reaction Ru(EtCp)(dmpd)* + O* → Ru(cyclo[C(CHCH3)CHCHCHCH])(dmpd)* + OH* on Ru(0001) precovered with 7.5 O per nm², 1.59 nm² cell, dmpd: 2,4-dimethylpentadienyl | RPBE//rev-vdW-DF2 (remark: the barrier may be too high, as the path starts above the reactants' lowest state) | Ea relative to separately adsorbed reactants 0.85 eV